At the TASK level, an O vacancy in the interfacial region of orthorhombic HfO$_2$(100) on amorphous Al$_2$O$_3$ (5.9 Å into orthorhombic HfO$_2$ from interface 1, site bonded to 3 Hf) (remark: one site in one model; the same calculation in HSE06 missed its lab check) shows a Fermi energy, from the orthorhombic HfO$_2$ VBM, at which charge states 0 and -2 are equally stable of 4.83 eV.
According to hybrid DFT (HSE06), interstitial H near the interface of orthorhombic HfO2(100) on amorphous SiO2 (0.9 Å into the amorphous SiO2 from interface 1, bonded to 1 O at charge +1, bonded to 1 Si at charge -1) (remark: one site in one model; this method missed its lab check) has a Fermi energy, from the orthorhombic HfO$_2$ VBM, at which charge states +1 and -1 are equally stable of 4.01 eV, an E$_{CBM}$(orthorhombic HfO$_2$) − ε(+1/-1) of 2.02 eV, a +1/-1 trap level above the valence band edge of amorphous SiO$_2$ of 4.56 eV and an E$_C$ − E$_t$ (+1/-1, a-SiO$_2$) of 2.91 eV.